{"compound": "(001)-oriented MgCu2SiTe3S surface", "space_group": "No. 8", "method": "r2SCAN+rVV10", "E_surf [J m⁻²]": 0.46}